At the PBEsol level, In4Al2N5As in Cm, no. 8 shows a V/N of 15.3 A^3/atom.